Simulation summary

Formula  Space group  System  Method  Relative volume change [%]
Mg5ZnO6  P31m  pressure: 15 GPa  DFT-PBEsol  -14.48
SrAl2HfO6  P4/mmm  pressure: 3 GPa  DFT-PBE  -1.483
MgZnO2  P-4m2  pressure: 10 GPa  DFT-PBEsol  -6.388
TiGeO4  P-4m2  pressure: 2 GPa  DFT-PBE  -1.944
KLaSn2O6  P4/mmm  at 2.5 GPa  DFT-PBE  -1.676
Ba3Zr2S4Te3  I4mm  pressure: 2 GPa  DFT-PBE  -4.815
ZrSnS3Se  P3m1  pressure: 6 GPa  PBE+D3(BJ)  -10.96
ZrTi5  P-6m2  at 20 GPa  DFT-PBEsol  -12.83
1T-stannic sulfide  -  pressure: 6 GPa  PBE+D3(BJ)  -11.67
Ni6MgAlC2  P4/mmm  at 15 GPa  DFT-PBE  -6.595
Mn3SnN  R-3m  pressure: 12 GPa  DFT-PBE  -11.31
Li8PtO6  R-3  pressure: 10 GPa  DFT-PBEsol  -7.712